Calculated properties

We ran r2SCAN on BaNi2Ga3 (110) [Cmcm, No. 63] (nonmagnetic calculation) and found that its surface energy σ is 0.83 J/m².

We ran r2SCAN on CaCuAs (10-13) [P63/mmc, No. 194] and found that its surface energy σ is 1.01 J/m².

We ran r²SCAN+rVV10 on BiRhF8 (110) [P-1, No. 2] and found that its surface energy σ is 0.35 J/m².

We ran r2SCAN on SrTaAsS (0001) [P63mc, No. 186] (remark: may be polar) and found that its surface energy σ is 1.10 J/m².

When Y2OsHg (100) [Fm-3m, No. 225] is calculated with r²SCAN+rVV10, the surface energy σ is 1.79 J/m².

When TlCd2Cl7 (01-18) [R-3m, No. 166] is calculated with r²SCAN+rVV10 (remark: perhaps lowered by a distortion), the surface energy σ is 0.18 J/m².

We ran r2SCAN on Hf3Cu3Sn3Sb (32-51) [R3c, No. 161] and found that its surface energy σ is 1.21 J/m².

When NaLiPtGa (331) [F-43m, No. 216] is calculated with r²SCAN+rVV10, the surface energy σ is 0.64 J/m².

When the (10-11) surface of ThAu2 [P6/mmm] is calculated with r²SCAN+rVV10, the surface energy σ is 1.40 J/m².

We ran r²SCAN+rVV10 on the (101) surface of TlCl2 [I41/a] and found that its surface energy σ is 0.18 J/m².

When Tl3AgO2F4 (101) [P21/m, No. 11] is calculated with r²SCAN+rVV10, the surface energy σ is 0.50 J/m².

When the (0001) surface of ZnSiAs2 [R3m] is calculated with r2SCAN, the surface energy σ is 0.47 J/m².

When CsYZn2Se4 (001) [C2/m, No. 12] (a different cut) is calculated with r²SCAN+rVV10 (remark: may be polar), the surface energy σ is 0.58 J/m².

When SmPtGe (201) [Pnma, No. 62] is calculated with r2SCAN, the surface energy σ is 1.28 J/m².

We ran r2SCAN on the (110) surface of USi3 [Pm-3m] and found that its surface energy σ is 1.74 J/m².

We ran r2SCAN on covellite CuS (21-30) [P63/mmc, No. 194] and found that its surface energy σ is 0.52 J/m².

We ran r²SCAN+rVV10 on the (210) surface of Y2MgOs [Fm-3m] and found that its surface energy σ is 1.23 J/m².

We ran r2SCAN on PtCu (211) [Pm-3m, No. 221] and found that its surface energy σ is 1.91 J/m².

We ran PBE on PtHg2 (110) [P4/mmm, No. 123] and found that its surface energy σ is 0.59 J/m².

We ran PBE on the (110) surface of Sr2Ir [I4/mcm] (remark: perhaps lowered by a distortion) and found that its surface energy σ is 0.42 J/m².

When CaNiPtSi2 (103) [I4mm, No. 107] (nonmagnetic calculation) is calculated with r2SCAN, the surface energy σ is 1.23 J/m².

When ZrRhGe (001) [Pnma, No. 62] is calculated with r²SCAN+rVV10, the surface energy σ is 2.37 J/m².

When PaGeSe (001) [I4/mmm, No. 139] is calculated with r²SCAN+rVV10, the surface energy σ is 0.68 J/m².

We ran r²SCAN+rVV10 on the (01-12) surface of SrAlSiH [P3m1] (remark: may be polar) and found that its surface energy σ is 1.10 J/m².

When AcNiGe2 (011) [Pmmn, No. 59] (nonmagnetic calculation) is calculated with r2SCAN, the surface energy σ is 1.04 J/m².

When Ba3Al2Si2H4 (0001) [R-3m, No. 166] is calculated with r²SCAN+rVV10, the surface energy σ is 0.40 J/m².

We ran r2SCAN on BaRh2GeSi (001) [I4mm, No. 107] (a different cut) and found that its surface energy σ is 0.94 J/m².

When CaNi2Ga (110) [Fm-3m, No. 225] (nonmagnetic calculation) is calculated with r2SCAN, the surface energy σ is 0.39 J/m².

When IrBe (210) [Pm-3m, No. 221] is calculated with PBE, the surface energy σ is 2.64 J/m².

When WS3 (20-1) [P21/m, No. 11] is calculated with r²SCAN+rVV10, the surface energy σ is 0.20 J/m².

When the (0001) surface of TlZr2BBr2 [P-3m1] is calculated with r2SCAN, the surface energy σ is 0.14 J/m².

When LaMo3B3 (310) [Pm-3n, No. 223] is calculated with r2SCAN (remark: perhaps lowered by a distortion), the surface energy σ is 1.62 J/m².